When the gas-phase reaction InMe2(OMe) → InHMe2 + HCHO is calculated with ωB97M(2)//PBE0-D3(BJ) (remark: not checked against measurements), the 298 K reaction enthalpy is 128.5 kJ/mol. We ran RPBE//PBE0-D3(BJ) on the gas-phase reaction Al(Me-amd)(CH3)2 → Al(CH3NC(CH3)NCH2)(CH3)2 + H (Me-amd: N,N'-dimethylacetamidinate) (remark: not checked against measurements) and found that its ΔH_r(T = 298 K) is 329.7 kJ/mol. We ran ωB97M-V//PBE0-D3(BJ) on the gas-phase reaction BiF3 + H2O → BiF2(OH) + HF (remark: not checked against measurements) and found that its 298 K reaction enthalpy is 27.5 kJ/mol, its Gibbs energy change on reaction at 298 K and 1 bar is 26 kJ/mol, its Gibbs energy change on reaction at 500 K and 1 bar is 25 kJ/mol and its Gibbs energy change on reaction at 700 K and 1 bar is 24 kJ/mol. When gas-phase protolytic ligand exchange between WCl₆ and CH₃CH(CH₃)OH forming W(CH₃CH(CH₃)O)Cl₅ and HCl is calculated with ωB97M-V//ωB97X-D3(BJ) (remark: this method missed its lab check on transition metals' reaction enthalpies), the ΔH_r(T = 298 K) is -74.9 kJ/mol, the Gibbs free energy change for the reaction at 100 °C and 1 bar is -73.8 kJ/mol, the Gibbs free energy change for the reaction at 200 °C and 1 bar is -72.9 kJ/mol, the Gibbs free energy change for the reaction at 300 °C and 1 bar is -72.0 kJ/mol and the Gibbs free energy change for the reaction at 400 °C and 1 bar is -71.1 kJ/mol. We ran ωB97M-V//PBE0-D3(BJ) on the gas-phase reaction InCl2(StBu) → InCl2(SH) + Me2C=CH2 (remark: not checked against measurements) and found that its 298 K reaction enthalpy is 76.4 kJ/mol, its Gibbs energy change on reaction at 298 K and 1 bar is 20 kJ/mol, its Gibbs energy change on reaction at 500 K and 1 bar is -21 kJ/mol and its Gibbs energy change on reaction at 700 K and 1 bar is -61 kJ/mol. When the gas-phase reaction BiH2(iBu) → BiH + isobutane is calculated with CCSD(T)//PBE0-D3(BJ) (remark: not checked against measurements; spin-orbit coupling is treated only roughly), the 298 K reaction enthalpy is -22.9 kJ/mol. When the gas-phase reaction Al(CH3CH(CH2)CH3)2(CH2CHCH2) → Al(CH3CH(CH2)CH3)(CH2CHCH2)(CH3) + CH3CHCH2 is calculated with PBE0-D3(BJ) (remark: not checked against measurements), the ΔH_r(T = 298 K) is 87.7 kJ/mol and the reaction entropy at 298 K and 1 bar is 196 J/(mol K). When the gas-phase insertion IrCl(CO)3 + SiH2 → Ir(SiH2Cl)(CO)3 is calculated with PBE0-D3(BJ)//ωB97X-D3(BJ) (remark: the same calculation in ωB97M-V missed its lab check on transition metals' reaction enthalpies), the ΔH_r(T = 298 K) is -304.3 kJ/mol. When the gas-phase silylation Ir(C2H4)2Cp + SiH4 → Ir(C2H4)2(SiH3) + CpH is calculated with ωB97M-V//ωB97X-D3(BJ) (remark: not checked against measurements), the ΔH_r(T = 298 K) is 128.6 kJ/mol, the Gibbs free energy change for the reaction at 100 °C and 1 bar is 112.0 kJ/mol, the Gibbs free energy change for the reaction at 200 °C and 1 bar is 107.1 kJ/mol, the Gibbs free energy change for the reaction at 300 °C and 1 bar is 102.2 kJ/mol and the Gibbs free energy change for the reaction at 400 °C and 1 bar is 97.1 kJ/mol. We ran r2SCAN-D4//ωB97X-D3(BJ) on the gas-phase oxidative addition Ru(C2H5)Cp(CO) + SiH2Cl2 → RuH(SiHCl2)(C2H5)Cp(CO) (remark: the same calculation in ωB97M-V missed its lab check on transition metals' reaction enthalpies; the bond is only partly broken in the product) and found that its ΔH_r(T = 298 K) is -124.7 kJ/mol. When the gas-phase reaction TaH5 + NH3 → TaH4(NH2) + H2 is calculated with ωB97M(2)//PBE0-D3(BJ) (remark: not checked against measurements), the 298 K reaction enthalpy is -148.4 kJ/mol. We ran CCSD(T)//ωB97X-D3(BJ) on the addition channel of the gas-phase RuO₄ + H₂ reaction leading to RuH(O)₃(OH) (remark: not checked against measurements; a species has a lower, rearranged form) and found that its ΔH_r(T = 298 K) is 48.6 kJ/mol. When the gas-phase reaction WO2HI → WO2 + HI is calculated with PBE0-D3(BJ) (remark: not checked against measurements), the 298 K reaction enthalpy is 371.0 kJ/mol and the reaction entropy at 298 K and 1 bar is 139 J/(mol K). We ran r2SCAN+rVV10//PBE0-D3(BJ) on the gas-phase reaction SiI4 → SiI2 + I2 (remark: not checked against measurements) and found that its ΔH_r(T = 298 K) is 285.6 kJ/mol. We ran ωB97M-V//PBE0-D3(BJ) on the gas-phase reaction CH2CHOH → CH2CO + H2 (remark: not checked against measurements) and found that its ΔH_r(T = 298 K) is 73.4 kJ/mol. We ran ωB97M-V//ωB97X-D3(BJ) on the gas-phase proton-transfer reaction HfCl₄ + H₂O₂ → Hf(OOH)Cl₃ + HCl (remark: this method missed its lab check on transition metals' reaction enthalpies) and found that its ΔH_r(T = 298 K) is -0.9 kJ/mol, its Gibbs free energy change for the reaction at 100 °C and 1 bar is -0.1 kJ/mol, its Gibbs free energy change for the reaction at 200 °C and 1 bar is 0.0 kJ/mol, its Gibbs free energy change for the reaction at 300 °C and 1 bar is 0.0 kJ/mol and its Gibbs free energy change for the reaction at 400 °C and 1 bar is -0.2 kJ/mol.